Computed values

We ran r2SCAN with HSE06 band edges + a hydrogenic model with r2SCAN's band mass on Si on Al's site in CuAu-ordered GaAlAs2 (P-4m2) (an ordered alloy) (remark: not converged with the cell's size; this method missed its lab check) and found that its E(+1/0) - E_VBM is 1.83 eV and its E_CBM - E(+1/0) is 0.02 eV.
When F at the Ge position in ordered Ge0.25Si0.75 (P-4m2, no. 115) (atomically ordered alloy) is calculated with r2SCAN with HSE06 band edges (remark: a charge may not be stable; this method missed its lab check), the E(0/-1) - E_VBM is 0.83 eV and the E_CBM - E(0/-1) is 0.09 eV.
We ran r2SCAN on Hg on Si's site in zinc-blende SiGe (F-43m) (an ordered alloy, net spin 2 μB at charge 0 and 1 μB at charge -1) (remark: the spin is unsure; this method missed its lab check) and found that its E(0/-1) - E_VBM is 0.26 eV and its E_CBM - E(0/-1) is 0.51 eV.
When Zn_Sn point defect in suspended monolayer 1T-SnS2 is calculated with r2SCAN+rVV10+SOC (remark: such values missed their lab check), the E(0/-2) - E_VBM is 1.55 eV, the E_CBM - E(0/-2) is 0.41 eV and the vacuum-aligned ε(0/-2) is -5.56 eV.
We ran r2SCAN on the N_O defect in a-In-Ga-Zn-O with a cation ratio of In:Ga:Zn = 1:1:4 (on O site, pre-defect bond distances to Ga/Zn/Zn = 1.82/1.89/1.92 Å) (remark: a learned potential made the glass; not checked against measurements, and a related check on crystals missed; one site in one model; in a larger cell the conduction band may take its electrons) and found that its E(+1/-1) - E_VBM is 0.66 eV.
We ran G₀W₀@r2SCAN + r2SCAN relaxation energies on Sb on Al's site in Al7BN8 (Cm) (an ordered alloy, on the 4b site with 4 N neighbours at a mean 1.90 Å) (remark: a charge may not be stable; the host's gap may be too narrow; not converged with the cell's size; not checked against measurements) and found that its E(+2/+1) - E_VBM is 3.08 eV and its E(+1/0) - E_VBM is 3.11 eV.
When Au at the Al position in wurtzite aluminum nitride (P63mc, no. 186) (energetically preferred configuration in each charge state) is calculated with HSE06 (remark: not checked against measurements), the E(0/-1) - E_VBM is 1.99 eV, the pressure coefficient of the (0/-1) charge transition level with respect to the valence band edge is 7 meV/GPa and the pressure derivative of the (0/-1) level depth below the conduction-band minimum is 37 meV/GPa.
We ran DD-r2SCAN on Pd on Ga's site in wurtzite GaN (P63mc) (in its lowest form at each charge) (remark: not checked against measurements) and found that its E(+1/0) - E_VBM is 0.71 eV, its pressure coefficient of the (+1/0) charge transition level with respect to the valence band edge is 4 meV/GPa and its pressure derivative of the (+1/0) level depth below the conduction-band minimum is 34 meV/GPa.
We ran dielectric-dependent range-separated hybrid r2SCAN on OH group replacing one Se atom in a suspended 1T-PtSe2 monolayer (remark: such values missed their lab check) and found that its E(+1/0) - E_VBM is 1.22 eV, its E_CBM - E(+1/0) is 1.26 eV, its vacuum-aligned ε(+1/0) is -5.22 eV, its E(0/-1) - E_VBM is 1.90 eV, its E_CBM - E(0/-1) is 0.57 eV and its vacuum-aligned ε(0/-1) is -4.54 eV.
We ran r2SCAN with HSE06 band edges on a Ti interstitial defect in alpha-quartz germania (remark: a lower state may be missing; less sure for a partly filled d or f shell; an unsure finite-size correction; the host's gap may be too narrow) and found that its E(+4/+2) - E_VBM is 1.60 eV and its E_CBM - E(+4/+2) is 3.89 eV.
When N at the C position neighboring a H interstitial defect in 4H-silicon carbide (k configuration on the C sublattice, M(q = +1) = 1 μ_B, M(q = 0) = 0 μ_B) is calculated with DD-r2SCAN (remark: one charge is never the lowest (negative U)), the E(+1/0) - E_VBM is 0.58 eV and the E_CBM - E(+1/0) is 2.92 eV.
When Cr on Ge's site in α-GeTe (R3m) is calculated with HSE06 (remark: spin-orbit coupling matters here, and is left out; less sure for a partly filled d or f shell; this method missed its lab check), the E(0/-1) - E_VBM is 0.50 eV and the E_CBM - E(0/-1) is 0.23 eV.